Computed values

| formula | space group | system | method | result |
|---|---|---|---|---|
| Ga3AlP4 | P-43m | vanadium (V, which isn't a vacancy) on Ga's site, an ordered alloy | DD-RSH-CAM | distance from the V atom to its nearest neighbour, P (charge 0) 2.39 Å; displacement of the V atom from the lattice site (charge 0) 0.01 Å; distance from the V atom to its nearest neighbour, P (charge -1) 2.43 Å; displacement of the V atom from the lattice site (charge -1) 0.15 Å |
| ordered In0.25Al0.75P | P-43m, cubic | vanadium on the Al site, alloy with an ordered atomic arrangement | r²SCAN | distance from the V atom to its nearest neighbour, P (charge +1) 2.35 Å; displacement of the V atom from the lattice site (charge +1) 0.01 Å; distance from the V atom to its nearest neighbour, P (charge 0) 2.40 Å; displacement of the V atom from the lattice site (charge 0) 0.01 Å; distance from the V atom to its nearest neighbour, P (charge -1) 2.43 Å; displacement of the V atom from the lattice site (charge -1) 0.03 Å |